Computed values

crystal  space group  case  method  remark  result
trigonal Ti2SiMoC4  P3m1  -  DFT (r2SCAN)  -  electronic density of states near the Fermi level (within about 0.4 eV) 0.373 states/eV per atom
orthorhombic Ru2NiAgAl6  Amm2  neutral vacant Ru site (next to 1 Ag, 9 Al and 4 Ru), supercell of 30 atoms  optB86b-vdW  -  electronic density of states near the Fermi level (within about 0.4 eV) 0.267 states/eV per atom
orthorhombic Mn2CoB2  Cmmm  Ni dopant on a Mn site, dopant: Ni, 25%  hybrid DFT (HSE06)  -  electronic density of states near the Fermi level (within about 0.4 eV) 0.260 states/eV per atom; spin polarization around the Fermi energy 11.67 %; net magnetic moment of the simulation cell (spin only) 12.5 Bohr magnetons; largest local magnetic moment (spin contribution) 3.094 Bohr magnetons
monoclinic NbMo3S7Se  Cm  neutral vacant S site (site 2 of 7), supercell of 24 atoms  r2SCAN+D3(BJ)  -  electronic density of states near the Fermi level (within about 0.4 eV) 0.329 states/eV per atom
monoclinic TaNb5S8  Pm  -  rMS-RPBEl  -  electronic density of states near the Fermi level (within about 0.4 eV) 0.422 states/eV per atom
rhombohedral V7Ni6  R-3m  Hf dopant on a vanadium site (6-fold site), substituted fraction x = 1/28  HSE12s  -  electronic density of states near the Fermi level (within about 0.4 eV) 0.765 states/eV per atom
cubic HfMn4In  F-43m  neutral In antisite on the Hf site, supercell of 24 atoms  hybrid DFT (HSE06)  -  electronic density of states near the Fermi level (within about 0.4 eV) 0.402 states/eV per atom; spin polarization around the Fermi energy 1.29 %; largest local magnetic moment (spin contribution) 3.619 Bohr magnetons
tetragonal UOS  P4/nmm  -  SCAN+rVV10  doubtful  electronic density of states near the Fermi level (within about 0.4 eV) 1.705 states/eV per atom; spin polarization around the Fermi energy 97.68 %
hexagonal MgHf2C  P6_3/mmc  neutral vacant Hf site, supercell of 32 atoms  optB88-vdW  -  electronic density of states near the Fermi level (within about 0.4 eV) 0.674 states/eV per atom
hexagonal Cr5Ge3C  P6_3/mcm  -  DFT (r2SCAN)  -  electronic density of states near the Fermi level (within about 0.4 eV) 0.647 states/eV per atom; spin polarization around the Fermi energy 21.22 %; largest local magnetic moment (spin contribution) 2.255 Bohr magnetons
monoclinic Y2Si3Ge3  C2/m  -  BEEF-vdW  -  electronic density of states near the Fermi level (within about 0.4 eV) 0.352 states/eV per atom
tetragonal ScMnCo2C  P4/mmm  -  DFT (r2SCAN)  -  electronic density of states near the Fermi level (within about 0.4 eV) 0.661 states/eV per atom; spin polarization around the Fermi energy -5.80 %; largest local magnetic moment (spin contribution) 2.303 Bohr magnetons
rhombohedral Co3Ni2Cu2  R3m  -  MS-PBEl  -  electronic density of states near the Fermi level (within about 0.4 eV) 0.793 states/eV per atom; spin polarization around the Fermi energy -61.81 %; largest local magnetic moment (spin contribution) 1.859 Bohr magnetons
B20 NiSi  P2_13  Nb dopant on a Si site, substituted fraction x = 1/16  SCAN+rVV10  -  electronic density of states near the Fermi level (within about 0.4 eV) 0.398 states/eV per atom
Y6As2SbBi3  P-1  La substituting for Y (next to 3 As and 3 Bi), 1 in 18  hybrid DFT (HSE06)  -  electronic density of states near the Fermi level (within about 0.4 eV) 0.111 states/eV per atom
FeSi2  P4/mmm  Sb substituting for Si, 1 in 36  DFT (LDA)  -  electronic density of states near the Fermi level (within about 0.4 eV) 0.464 states/eV per atom
beta-MoB2  R-3m  -  HISS  -  electronic density of states near the Fermi level (within about 0.4 eV) 0.234 states/eV per atom
Mg8Ga  I4/mmm  Cd substituting for Ga, 1 in 8  DFT (PBEsol)  -  electronic density of states near the Fermi level (within about 0.4 eV) 0.400 states/eV per atom
MgLa2Ir4Si3  C222  Au substituting for Ir (site 2 of 3), 1 in 12  HISS  -  electronic density of states near the Fermi level (within about 0.4 eV) 0.428 states/eV per atom
hexagonal Hf3Ti2Sb3  P6_3/mcm  neutral Hf antisite on the Ti site, supercell of 32 atoms  DFT (PBEsol)  -  electronic density of states near the Fermi level (within about 0.4 eV) 0.830 states/eV per atom
trigonal Fe2Co  P-3m1  -  vdW-DF2  -  electronic density of states near the Fermi level (within about 0.4 eV) 0.730 states/eV per atom; spin polarization around the Fermi energy -45.22 %; largest local magnetic moment (spin contribution) 2.522 Bohr magnetons
tetragonal YZnGa2  P4/mmm  Ca dopant on an Y site, substituted fraction x = 1/8  hybrid DFT (HSE06)  -  electronic density of states near the Fermi level (within about 0.4 eV) 0.302 states/eV per atom
cubic ZrFeCo4  F-43m  neutral vacant Fe site, supercell of 24 atoms  HSE12s  -  electronic density of states near the Fermi level (within about 0.4 eV) 0.294 states/eV per atom; spin polarization around the Fermi energy 9.98 %; net magnetic moment of the simulation cell (spin only) 37.88 Bohr magnetons; largest local magnetic moment (spin contribution) 3.484 Bohr magnetons
tetragonal FePt2Ni  P4mm  Mn dopant on a Fe site, substituted fraction x = 1/8  DFT (r2SCAN)  doubtful: the cells may differ in a second way, such as a distortion that only some of them made, so their differences needn't come from the stated change  electronic density of states near the Fermi level (within about 0.4 eV) 0.757 states/eV per atom; net magnetic moment of the simulation cell (spin only) 37.66 Bohr magnetons
Ti5Al2C3 MAX phase  -  Sn dopant on a Ti site (site 3 of 3), substituted fraction x = 1/20  DFT (LDA)  -  electronic density of states near the Fermi level (within about 0.4 eV) 0.366 states/eV per atom
monoclinic RbTi5Se8  C2/m  -  HISS  -  electronic density of states near the Fermi level (within about 0.4 eV) 0.291 states/eV per atom
tetragonal MgTiCu4  P4/mmm  neutral vacant Cu site (14-fold site), supercell of 24 atoms  BLYP  -  electronic density of states near the Fermi level (within about 0.4 eV) 0.593 states/eV per atom; spin polarization around the Fermi energy 8.46 %; largest local magnetic moment (spin contribution) 0.468 Bohr magnetons
Ti2GaC MAX phase  P6_3/mmc  W dopant on a Ti site, substituted fraction x = 1/16  r2SCAN-L  -  electronic density of states near the Fermi level (within about 0.4 eV) 0.380 states/eV per atom
Mo6CdS8  R-3  O substituting for S (next to 1 Cd and 3 Mo), 1 in 16  DFT (r2SCAN)  -  electronic density of states near the Fermi level (within about 0.4 eV) 0.550 states/eV per atom
trigonal Y3PdZn3Si2  P31m  neutral Pd self-interstitial, supercell of 27 atoms  mBEEF  -  electronic density of states near the Fermi level (within about 0.4 eV) 0.387 states/eV per atom
half-Heusler ZrRuSb  -  Pb dopant on a Sb site, dopant: Pb, 12.5%  DFT (PBEsol)  -  electronic density of states near the Fermi level (within about 0.4 eV) 1.099 states/eV per atom
orthorhombic TiCu2  Cmcm  (100) slab, 15.7-Å-thick slab  WC  -  electronic density of states near the Fermi level (within about 0.4 eV) 0.872 states/eV per atom